| formula | space group | theory | result |
|---|---|---|---|
| Y₃AuAl₃ | C2/m | GGA-PBEsol | density 5.66 g/cm³; energy above competing phases 38 meV/atom; states at Fermi level 0.77 per eV per atom |
| roterbärite (BiCuPdSe₃) | - | r²SCAN | density 7.38 g/cm³; energy above competing phases -19 meV/atom; cohesive energy 3.35 eV/atom |